DFT results

- Cs2Pu3Se6 in C2/m: r²SCAN+rVV10 Pu spin moment magnitude (with SOC) 4.41 μ_B
- Mn$_{2}$CrTe$_{6}$ in P$\bar{3}$1m: r²SCAN+rVV10 Mn spin moment magnitude (with SOC) 3.60 μ_B, Cr spin moment magnitude (with SOC) 3.12 μ_B, Te spin moment magnitude (with SOC) 0.16 μ_B
- Ba$_{3}$CaRe$_{2}$O$_{9}$ in P$\bar{3}$m1: DFT (r2SCAN) Re spin moment magnitude (with SOC) 0.63 μ_B
- Tl$_{3}$Cd$_{2}$VF$_{9}$ in P$\bar{3}$m1: r²SCAN+U V spin moment magnitude (with SOC) 2.27 μ_B, net spin moment with SOC 3.00 μB per formula unit
- CmSiS$_{3}$ in P2$_{1}$/c: DFT (r2SCAN) Cm spin moment magnitude (with SOC) 6.57 μ_B, net spin moment with SOC 6.84 μB per formula unit
- Fr$_{2}$MnFe(CN)$_{6}$ in Fm$\bar{3}$m: DFT (r2SCAN) Mn spin moment magnitude (with SOC) 4.23 μ_B, net spin moment with SOC 5.00 μB per formula unit
- Ba$_{2}$MnPoO$_{6}$ in Fm$\bar{3}$m: r²SCAN+U Mn spin moment magnitude (with SOC) 2.86 μ_B
- CmHPo in P$\bar{6}$m2: DFT (r2SCAN) Cm spin moment magnitude (with SOC) 6.27 μ_B
- Am2MoN4 in Fddd: DFT (r2SCAN) Am spin moment magnitude (with SOC) 5.23 μ_B, net spin moment with SOC 11.69 μB per formula unit
- ScMn$_{2}$Pt$_{9}$ in P4/mmm: DFT (r2SCAN) Mn spin moment magnitude (with SOC) 4.06 μ_B, net spin moment with SOC 8.80 μB per formula unit
- monoclinic WO$_{2}$: r²SCAN+U W spin moment magnitude (with SOC) 0.68 μ_B
- SrAgNpTe$_{3}$ in P2$_{1}$/m: r²SCAN+rVV10 Np spin moment magnitude (with SOC) 3.69 μ_B, net spin moment with SOC 3.88 μB per formula unit
- TaCo$_{4}$Ga$_{3}$ in I4/mmm: DFT (r2SCAN) Co spin moment magnitude (with SOC) 0.84 μ_B, net spin moment with SOC 2.70 μB per formula unit
- YUC$_{2}$ in R$\bar{3}$m: DFT (r2SCAN) U spin moment magnitude (with SOC) 0.74 μ_B
- Mg3MnPt4 in Pmma: DFT (r2SCAN) Mn spin moment magnitude (with SOC) 4.07 μ_B
- TaCoRu$_{2}$ in P4/mmm: DFT (r2SCAN) Co spin moment magnitude (with SOC) 1.40 μ_B
- FeRhPdPt in I$\bar{4}$m2: DFT (r2SCAN) Fe spin moment magnitude (with SOC) 3.44 μ_B, Rh spin moment magnitude (with SOC) 0.98 μ_B, Pd spin moment magnitude (with SOC) 0.42 μ_B, Pt spin moment magnitude (with SOC) 0.48 μ_B, net spin moment with SOC 5.11 μB per formula unit
- Rb$_{2}$NpRu$_{3}$O$_{12}$ in P2: DFT (r2SCAN) Np spin moment magnitude (with SOC) 0.92 μ_B, net spin moment with SOC 0.82 μB per formula unit
- Pb2CoWO6 in C2/m: r²SCAN+U Co spin moment magnitude (with SOC) 2.64 μ_B
- BiIrF$_{8}$ in P2$_{1}$/m: r²SCAN+rVV10 Ir spin moment magnitude (with SOC) 0.78 μ_B
- Ba$_{2}$ThPuO$_{6}$ in I4/m: DFT (r2SCAN) Pu spin moment magnitude (with SOC) 3.46 μ_B
- CsAg2HfF8 in C2/m: DFT (r2SCAN) Ag spin moment magnitude (with SOC) 0.29 μ_B, net spin moment with SOC 0.98 μB per formula unit
- Hg3MnS2F6 in P-3m1: r²SCAN+U+rVV10 Mn spin moment magnitude (with SOC) 2.51 μ_B, net spin moment with SOC 3.00 μB per formula unit
- Pu(IO$_{3}$)$_{4}$ in P4$_{2}$/n: r²SCAN+rVV10 Pu spin moment magnitude (with SOC) 3.48 μ_B, net spin moment with SOC 3.85 μB per formula unit
- NiRh3Pt4 in I4/mmm: DFT (r2SCAN) Ni spin moment magnitude (with SOC) 1.02 μ_B, Pt spin moment magnitude (with SOC) 0.30 μ_B, net spin moment with SOC 4.09 μB per formula unit
- K$_{2}$PbCu(NO$_{2}$)$_{6}$ in Fmmm: r²SCAN+U Cu spin moment magnitude (with SOC) 0.55 μ_B
- Ac2ZnCoO6 in Fm-3m: r²SCAN+U Co spin moment magnitude (with SOC) 1.08 μ_B
- Tl$_{3}$RuO$_{7}$ in Pbam: DFT (r2SCAN) Ru spin moment magnitude (with SOC) 1.21 μ_B
- Tl2SrInI6 in R3: r²SCAN+rVV10 In spin moment magnitude (with SOC) 0.30 μ_B
- Na$_{2}$NpSbTe$_{4}$ in P2/m: r²SCAN+rVV10 Np spin moment magnitude (with SOC) 3.69 μ_B
- HfMnNiAl5 in I4mm: DFT (r2SCAN) Mn spin moment magnitude (with SOC) 3.01 μ_B, Ni spin moment magnitude (with SOC) 0.20 μ_B, net spin moment with SOC 3.13 μB per formula unit
- Sr$_{2}$Ir$_{3}$PtAs$_{4}$ in P$\bar{4}$m2: DFT (r2SCAN) Ir spin moment magnitude (with SOC) 0.00 μ_B